Within r2SCAN+rVV10, 2-atom Cu cluster on CH3-covered Si(111) with full coverage of one CH3 on each top-layer Si atom (minimum-energy surface-parallel geometry) (remark: an atom lies within the surface; the lowest form lies wholly beneath the top layer; the flat form isn't level) is found to have a shortest Cu-Cu distance within the cluster of 2.61 Å, a shortest distance to a surface Si atom of 2.37 Å, a net Bader charge on the cluster of 0.01 e, a net Hirshfeld spin moment on the cluster of 0.0 μB and an adhesion energy against the free cluster frozen in this shape (positive if bound) of 2.81 eV.